GGA-PBEsol gives In replacing Al (next to 9 Al and 3 Ni) in nickel monoaluminide (space group P-3m1) (1 in 27) (remark: doubtful) an electron spin polarization in an energy window around EF of -24.16 % and a largest atomic spin magnetic moment of 0.475 μ_B. GGA-PBEsol gives Hf replacing Sc (site 2 of 5) in intermetallic Mg3Sc12Zr (space group P4/mmm) (1 in 24) a substitution energy E_sub of 0.0 eV. r2SCAN+rVV10 gives a freestanding sheet of Ge2O3 (space group R-3) (2 layers) (remark: doubtful: two programs disagree under rev-vdW-DF2) a CBM effective mass of 1.17 m_0. vdW-DF3-opt1 gives a freestanding sheet of ZrSHBr (space group R3m) (1 layer) (remark: doubtful: it includes the strain energy of another functional's geometry) a ΔHf of -1.4 eV/atom. r²SCAN gives the (010) facet of intermetallic La3Rh4Ga2 (space group C2/m) (4.2 Å film) an E_vac − EF of 3.2 eV. PET-OMat-S (machine-learned potential) predicts that the palladium nickel silicide PdNi2Si2 (space group P4/mbm) has an elastic stiffness constant C44 of 59.92 GPa, a Voigt-Reuss-Hill Poisson ratio ν_VRH of 0.338, an aggregate compressional wave velocity VP of 6.007 km s⁻¹, a transverse acoustic velocity vT in polycrystalline form of 2.975 km s⁻¹ and a Debye temperature derived from elastic moduli of 432.3 K. MACE-MPA-0 (machine-learned potential) predicts that intermetallic Pd6AgAlGa (space group Fmm2) has a transverse acoustic velocity vT in polycrystalline form of 2.041 km s⁻¹ and a Debye temperature derived from elastic moduli of 275.4 K. vdW-DF-C09 predicts that Zn replacing Ga in intermetallic Zr5Co2Ga (space group I4/mcm) (1 in 4) (remark: doubtful: it includes the strain energy of another functional's geometry) has a substitution energy E_sub of 0.8 eV. r²SCAN gives Pd replacing Co in cobalt nickel arsenide CoNiAs (space group F-43m) (1 in 8) a lattice parameter a of 5.407 angstrom, a mean distance between the dopant and its 4 nearest neighbours of 2.435 angstrom and a change in cell volume per atom of 2.260 %. r²SCAN predicts that the (110) facet of intermetallic MoPt4 (space group I4/mmm) (7.7 Å film) has a surface energy of 2.3 J/m². AM05 gives the potassium nickel oxide K3NiO2 (space group P41212) a largest atomic spin magnetic moment of 0.741 μ_B. GGA-PBEsol gives Pt replacing Ag in intermetallic Ca2AgIn (space group Fm-3m) (1 in 8) a substitution energy E_sub of -0.8 eV.